Calculated properties

a-SiO2 with a surface OH coverage of 4.1 per nm², reaction O-[C4H12NSi]* + WCl5 → O-WCl4* + [C4H12NSi]Cl at a full inhibitor layer of bis(dimethylamino)dimethylsilane (bound by SiMe2(NMe2)2 + H* → SiC4H12N* + C2H7N; 2.1 per nm²), A = 1.45 nm², P = 10 Pa by transition-state theory on HSE06-D3(BJ)//r²SCAN+rVV10 (remark: not checked against measurements; one patch of a glass that a learned potential made; the slab has a lower form; with estimated vibrations) -> log10 of the first-order rate constant for reaction of the adsorbed species, in s⁻¹, at 400 °C -9.7
a-Si3N4 slab terminated by NH2 (4.3 nm⁻²) and NH (4.3 nm⁻²), reaction N-H* + HfCl4 → N-HfCl3* + HCl at a full inhibitor layer of benzotriazole (bound by benzotriazole + NH2* → C6H4N3* + NH3; 3.4 per nm²), less one molecule per cell,, A = 1.16 nm², P = 10 Pa by transition-state theory on rev-vdW-DF2//r²SCAN+rVV10 (remark: not checked against measurements; from a constrained structure, not a true saddle; its edge-sharing tetrahedra may be unusually reactive; one patch of a glass that a learned potential made; the slab has a lower form; with estimated vibrations) -> log10 of the first-order rate constant for reaction of the adsorbed species, in s⁻¹, at 250 °C 1.8